Computed values

crystal, space group, theory, cell volume per atom [Å^3/atom]
InRu₅Sc₄, P4/mmm, DFT (r2SCAN), 16.3
NaTe₆, C2/c, r²SCAN+rVV10, 33.2
Al₃Ag₅Sr₂, Ibam, DFT (r2SCAN), 22.0
Ca2Cu3Si, Cm, DFT (r2SCAN), 18.3
SrAg2Ga2, P4/nmm, DFT (r2SCAN), 21.8
GaMnO₃, Cmcm, r²SCAN+U, 10.5
Cr₅Sc₁₂C₁₅, P6̄2m, DFT (r2SCAN), 12.9
La6SnBi, P4/mmm, DFT (r2SCAN), 32.3
NbRbOBr₂Cl₂, C2, r²SCAN+rVV10, 26.3
Pd₄Ni₃Ta₂, C2/m, DFT (r2SCAN), 13.8
Sr₄SCl₆, P4₂/nmc, r²SCAN+rVV10, 29.8
Ir₂RhMn, I4/mmm, DFT (r2SCAN), 13.9